{"formula": "Pb3S2Se", "sg": "Immm, No. 71", "case": "(0 1 0) face, 6.0 Å thick", "xc": "r2SCAN+rVV10", "specific surface energy [J/m²]": 0.27}
{"formula": "TiRuO4", "sg": "Cmmm, No. 65", "case": "(1 0 0) face, 12.9 Å thick", "xc": "SevenNet-l3i5 (machine-learned potential)", "specific surface energy [J/m²]": 0.96}
{"formula": "monoclinic ZrO2", "sg": "P21/c", "case": "(001) surface, 5.3 Å film", "xc": "CHGNet 0.3.0 (machine-learned potential)", "specific surface energy [J/m²]": 0.83, "measured": "ZrO2 (monoclinic, P21/c): mean surface energy 1.9 J/m² (surface enthalpy, derived from experimental data)"}
{"formula": "In4NPAs2", "sg": "Cm", "case": "(010) surface, 8.3 Å film", "xc": "DFT-r2SCAN", "remark": "doubtful: it includes the strain energy of another functional's geometry", "specific surface energy [J/m²]": 0.55}
{"formula": "InAlO3", "sg": "P6_3/mmc, No. 194", "case": "(10-10) face, 5.6 Å thick", "xc": "PBEsol+D3", "remark": "doubtful: it includes the strain energy of another functional's geometry", "specific surface energy [J/m²]": 1.28}
{"formula": "BaSrO2", "sg": "P4/mmm", "case": "(110) surface, 8.0 Å film", "xc": "rigid-ion Morse (force field)", "specific surface energy [J/m²]": 0.54}
{"formula": "TiPdSi2", "sg": "Pmc2_1, No. 26", "case": "(0 1 0) face, 14.3 Å thick", "xc": "DFT-PBEsol", "specific surface energy [J/m²]": 1.57}
{"formula": "ScNbB2", "sg": "Pmn2_1, No. 31", "case": "(1 0 0) face, 7.9 Å thick", "xc": "DFT-r2SCAN", "specific surface energy [J/m²]": 2.54}